Computed values

Q: What does vdW-DF-cx give for Ca2CdSnS4 [I4/mmm, tetragonal]?
A: The ρ is 4.09 g/cm³, the ΔE vs. competing phases is 37 meV per atom and the Fermi-level density of states is 0.06 per eV per atom.

Q: What does DFT-PBE give for Sr4Hf3O10 [I4/mmm]?
A: The ρ is 6.89 g/cm³, the ΔE vs. competing phases is 30 meV per atom and the cohesive energy is 6.58 eV per atom.

Q: What does DFT-r2SCAN give for Ba2YbWO6 [Fm-3m, cubic]?
A: The ρ is 8.19 g/cm³, the ΔE vs. competing phases is -67 meV per atom and the cohesive energy is 6.20 eV per atom.

Task: estimate the DFT-r2SCAN result for Sr2GeReO6 [Fm-3m, cubic].
Answer: ρ 7.42 g/cm³ and cohesive energy 5.54 eV per atom

In the lab, Na2UF6 (α, cubic fluorite, Fm-3m) shows a density of 5.08 g/cm³ (X-ray diffraction).
Task: estimate the r2SCAN+U result for Na2UF6 [P-3, trigonal].
Answer: ρ 5.75 g/cm³

Task: estimate the DFT-r2SCAN result for La2MnH6 [Fm-3m, cubic].
Answer: ρ 5.65 g/cm³, ΔE vs. competing phases 76 meV per atom, cohesive energy 3.32 eV per atom and Fermi-level density of states 0.29 per eV per atom

Q: What does DFT-PBE give for Na2Pd [I4/mcm, tetragonal] (spin-paired calculation)?
A: The ρ is 3.49 g/cm³, the cohesive energy is 2.06 eV per atom and the Fermi-level density of states is 0.30 per eV per atom.

Q: What does DFT-r2SCAN give for Ni2O(PO4) [I4_1/amd, tetragonal]?
A: The ρ is 4.61 g/cm³, the ΔE vs. competing phases is -16 meV per atom, the cohesive energy is 5.07 eV per atom and the Fermi-level density of states is 0.09 per eV per atom.